Calculated properties

Compound, Space group, System, Method, Remark, Result
the transition state for diffusion of N into the Mo(111) surface, -, "1.9 N atoms/nm², between its most stable site up to 2.15 Å deep and that 2.15 to 4.3 Å deep", rev-vdW-DF2, -, "ν_⊥(N) (lower of two modes perpendicular to the path, fixed host) 582 cm-1; higher frequency of the two N modes orthogonal to the reaction coordinate in a rigid host 688 cm-1"
Ag substituting for Ni at the Σ3 (112)[1-10] symmetric tilt grain boundary in NiAl with the CsCl structure, -, areal solute density 1/0.80 nm⁻², RPBE, not checked against measurements, "Δ(2γ_int) per solute atom in the Rice-Wang model, solute at its most stable site on either fracture surface (negative = embrittling) -1.09 eV"
free-standing (110) film of 5 cation layers cut from zinc blende (F-43m) AlN, -, "bare slab, Miller indices for a 4.4 × 4.4 × 4.4 Å cell", r2SCAN+rVV10, not checked against measurements, absolute in-plane polar displacement of the cations with respect to the anions at mid-film 0.037 Å; magnitude of the out-of-plane cation–anion polar displacement at the film center 0.000 Å
RuAl(110) with 1.0 Cl per nm² on its terrace, -, "etch step *AlCl2 + *Cl → AlCl3(g) (the Al is an adatom, and takes Cl from the terrace), 1.00 nm² cell", rev-vdW-DF2//r2SCAN+rVV10, not checked against measurements; its electronic state is in doubt; r2SCAN+rVV10's magnetism here may be an artefact, ΔE_rxn (to separated products) 2.40 eV; reaction energy with the products still adsorbed 0.14 eV; desorption energy of the gaseous reaction product 2.26 eV
HfRe2, P63/mmc, r2SCAN structure, LAK, -, ⟨v_F⟩ 4.73 ×10⁵ m/s
V_O–F complex near the a-HfO2/a-In2O3 interface, -, "depth in a-HfO2 = 5.4 Å, relative to interface 1", HISS, one site in one model; a nearby site is lower; a lower state of another sort isn't counted; a lower structure may be missing; not checked against measurements, "energy released on binding a free F atom, with the Fermi level at the valence-band maximum of amorphous In2O3 3.29 eV; fluorine binding energy (positive when bound, relative to the free atom) for a midgap Fermi level in amorphous In2O3 4.77 eV; F binding energy with E_F at the conduction band edge of a-In2O3 (free-atom reference, positive = bound) 6.25 eV"
aqueous equilibrium [RuF5(H2O)]²⁻ ⇌ [RuF5(OH)]³⁻ + H⁺, -, -, ωB97M-V/C-PCM//B3LYP-D4 with no outer waters and a literature proton hydration energy, the same calculation in ωB97M-V/SMD missed its lab check, pKa (25 °C) 15.8
InP, F-43m, "in shear on (110) along [1-10], other stresses relaxed", r2SCAN, -, elastic strain energy per atom at a shear strain of 21% 74.2 meV/atom; elastic strain energy per atom at a shear strain of 24.5% 99.1 meV/atom; elastic strain energy per atom at a shear strain of 28% 126.9 meV/atom; elastic strain energy per atom at a shear strain of 31.5% 157.4 meV/atom; elastic strain energy per atom at a shear strain of 35% 190.4 meV/atom; elastic strain energy per atom at a shear strain of 38.5% 225.8 meV/atom
a-In–Ga–Zn–O with cation ratio In:Ga:Zn = 4:2:3, -, "O atom (bonded to 1 In, 1 Ga and 1 Zn; 3.11 Å from the defect) at an O vacancy (charge 0; the missing O was bonded to 2 In and 2 Ga; nearest metals Ga at 1.5 Å, Ga at 1.9 Å, In at 2.4 Å, In at 2.5 Å and Zn at 3.5 Å)", r2SCAN, such values missed their lab check; a learned potential made the glass; it may ionize in a larger cell, ¹⁷O quadrupole coupling C_Q (eQV_zz/h) 4.00 MHz; EFG asymmetry parameter η 0.52
layered hexagonal (held flat) Al0.67Sc0.33N with Y on 8.33% of the cation sites, -, "clamped to the wurtzite phase's (0001) plane at +2% biaxial strain, one quasi-random Al28Sc16Y4N48 cell", HSE06 on r2SCAN+rVV10 geometries, this method missed its lab check, computed band gap E_g (counting any defect levels) 2.21 eV
Al3YN4, Cm, "Co at the Y position (Co_Y), alloy with an ordered atomic arrangement", HSE06, a charge may not be stable; the carriers may be the host's own; this method missed its lab check, q_max (stable charge states) 3 e
zinc-blende GaAs, F-43m, "Mn on Ga's site, in its lowest form at each charge", DD-r2SCAN, -, "lowest principal value of the force dipole tensor at defect charge q = 0 (positive when it dilates the crystal) -2.8 eV; intermediate eigenvalue of the elastic dipole tensor in charge state 0 (positive for lattice expansion) 3.8 eV; P_1 in the 0 charge state (elastic dipole principal values ordered P_1 ≥ P_2 ≥ P_3, positive for dilatation of the crystal) 3.8 eV"
Sn(NMe2)4 adsorbed on bare MgO(100), -, "undissociated, 0.71 molecules/nm²", r2SCAN+rVV10, -, "E_def,surf 0.78 eV; E_def(adsorbate) 1.53 eV; E_int between the deformed adsorbate and surface -4.13 eV; nonlocal dispersion contribution to the adsorption energy -0.87 eV"
[Ag(H2O)5]⁺(aq) + C2H7NO(aq) ⇌ [Ag(C2H7NO)(H2O)]⁺(aq) + 4 H2O, -, "ligand, in any protonation state: ethanolamine", LC-ωPBE-D3(BJ)/SMD//B3LYP-D4 with no outer waters, the same calculation in ωB97M-V/SMD missed its lab check; the method's mean absolute error on like measurements is 8.8 log units; a structure keeps a stray imaginary mode, log10 K_assoc at T = 25 °C 10.1
Pca2_1 ZrO2:Sn with 3.12% Sn on the cation sublattice and 3.12% uncompensated O vacancies on the O sublattice, -, "cell and ions relaxed to zero stress, single Zr31SnO62 SQS cell", r2SCAN, not checked against measurements, bulk modulus (Voigt–Reuss–Hill average) 186 GPa; shear modulus (Voigt–Reuss–Hill average) 96 GPa
bixbyite In2O3, Ia-3, "Hf on In's site next to interstitial O, charge +1, on the In site with 6 O at 2.13 to 2.23 Å, atom: Hf with 7 O at 2.08 to 2.19 Å, part of the defect", PBEsol ΔSCF on r2SCAN geometries, "such values missed their lab check, which had only other elements; the frozen core may make Hf's shifts 10 to 20% too large", Hf 4f binding energy minus that of hafnium substituting for indium in charge state +1 -0.17 eV